First-principles data

* Ag<sub>2</sub>Cu in P3m1, Cd<sub>Ag</sub> (site 3 of 6), 1 out of 24: DFT (r2SCAN) a-axis length 2.829 angstrom, c-axis lattice parameter 20.20 angstrom, ⟨d<sub>NN</sub>⟩ (dopant site, 12-fold coordination) 2.889 angstrom, atomic volume change ΔΩ/Ω<sub>0</sub> 0.470 %
* CoPt<sub>3</sub>Ni<sub>2</sub>Al<sub>5</sub>Cd in C2/m, near pair: hybrid DFT (HSE06) (remark: not the ground state; doubtful: it includes the strain energy of another functional's geometry) energy of the pair relative to the two isolated defects -0.183 eV
* L12 NbRu3 in Pm-3m: optB88-vdW D(E) averaged from about 0.4 eV below to about 0.4 eV above E<sub>F</sub> 1.116 states/eV per atom
* Sr<sub>2</sub>Cu<sub>3</sub>O<sub>5</sub> in Cmmm, S<sub>O</sub> (site 2 of 3), 1 out of 20: MACE-MPA-0 (machine-learned potential) energy of substitution 2.44 eV
* Pb<sub>2</sub>HgS<sub>2</sub>I<sub>2</sub>(010) surface in C2/m, 8.9 Å slab: DFT (PBEsol) E<sub>vac</sub> − E<sub>CBM</sub> 3.64 eV
* Ti4Mo in P-1, neutral Ti-on-Mo antisite, 30-atom cell, Ti-rich: r²SCAN+SOC (remark: doubtful: it includes the strain energy of another functional's geometry) E<sub>f</sub> 0.30 eV
* TiPd<sub>7</sub>Cu<sub>4</sub> in P-3m1: EAM (force field) (remark: without LO-TO splitting) highest optical phonon frequency at Γ 263 cm^-1
* La<sub>2</sub>Au<sub>4</sub>ZnGa<sub>3</sub> in P-4m2, In<sub>Ga</sub> (5-fold site), 1 out of 12: hybrid DFT (HSE06) energy of substitution 0.29 eV
* LuPdSn in P31m, Hf<sub>Lu</sub>, 1 out of 9: DFT (PBEsol) energy of substitution 0.82 eV
* HfTiNi in Pnma: DFT (r2SCAN) a-axis length 6.378 angstrom, b-axis length 4.209 angstrom, c-axis lattice parameter 7.350 angstrom, calculated density 9.595 g cm⁻³, ⟨d<sub>NN</sub>⟩ 2.451 angstrom, average nearest-neighbor distance around Ni (CN = 9) 2.697 angstrom
* D023 MgAg3 in I4/mmm, (100) surface, 10.2 Å film: SCAN+rVV10 (remark: doubtful: it includes the strain energy of another functional's geometry) surface energy σ 1.24 J m-2
* Sr<sub>2</sub>Pd<sub>4</sub>P<sub>3</sub>(100) surface in I-4m2, 8.4 Å slab: HLE17 vacuum work function 4.05 eV
* zinc-blende AlP in F-43m, Se substituting for Al, 1 in 27: OFR2 (remark: doubtful) net spin magnetisation per cell 0.250 μ_B, maximum atom-resolved spin moment 0.041 μ_B
* zircon-type ScVO<sub>4</sub>(110) surface, 7.2 Å slab: hybrid DFT (HSE06) E<sub>vac</sub> − E<sub>CBM</sub> 4.69 eV
* ordered TiBr<sub>0.5</sub>I<sub>2.5</sub> in Amm2, Cl<sub>I</sub> (site 3 of 3), 1 out of 20: rVV10 D(E) averaged from about 0.4 eV below to about 0.4 eV above E<sub>F</sub> 0.818 states/eV per atom, net spin magnetisation per cell 0.068 μ_B, maximum atom-resolved spin moment 0.017 μ_B
* La6HfSc2 in Immm: hybrid DFT (HSE06) (remark: doubtful: it includes the strain energy of another functional's geometry) La<sub>2</sub>Sc–La<sub>2</sub>Hf mixing energy (Immm endmembers as reference) -2.863 meV/atom